Simulation summary

At the GGA-PBEsol level, Pb2ZrSnO6 (Pm) shows a hole effective mass (harmonic mean over directions) of 0.897 mₑ. According to mBEEF, SrAl2SnO6 (P4/mmm) has a volume of 10.2 Å³/atom. According to vdW-DF3-opt2, Ta2W2Ru (I4/mmm) has a formation energy of -0.20 eV per atom. At the MVS level, Sc4CoCu3 (Pmm2) shows a mean density of states in a window of roughly ±0.2 eV centred on EF of 0.711 states/eV per atom.